V2ZnMgO6 [Amm2], collinear up-up-down state by DFT-PBEsol -> average nearest-neighbor distance 1.819 angstrom